rhombohedral Zn3Cd2Te5 (R3m) was studied in PET-OMAD-S (machine-learned potential) (remark: without LO-TO splitting), where its highest-frequency Γ mode without LO–TO splitting equals 194 cm^-1.